| formula | symmetry | case | functional | result |
|---|---|---|---|---|
| CaPtAu2Ga4 | R-3m | - | DFT-r2SCAN | volume 19.7 Å³/atom |
| MgRuIrSn | F-43m | - | DFT-r2SCAN | volume 15.5 Å³/atom |
| La2ScAl2 | P4/mbm | - | DFT-r2SCAN | wavelength (dip in reflectance) 630 nm; reflectance (dip in reflectance) 50 % |
| Nb2InC | R3m | - | DFT-r2SCAN | volume 15.8 Å³/atom |
| RbAgRu2O8 | C2/m | - | DFT-r2SCAN | magnetisation 0.11 T; spin polarisation at Fermi level 100 % |
| FeRh4Pt | P4/mmm | - | DFT-r2SCAN | nearest neighbours (Fe–Rh) 2.60 Å; nearest neighbours (Rh–Rh) 2.70 Å; nearest neighbours (Pt–Pt) 2.71 Å |
| KAg2SbS3 | P-1 | Mössbauer hyperfine parameters of 121Sb | DFT-r2SCAN | mean isomer shift against InSb -2.94 mm/s |
| CuCrSnSe4 | Imma | - | DFT-r2SCAN | quadrupole coupling size (Cr) 1.69 MHz; highest NQR line (Cr) 0.854 MHz; field gradient Vzz (Sn) -1.94 ×10²¹ V/m²; field gradient's asymmetry (Sn) 0.13 |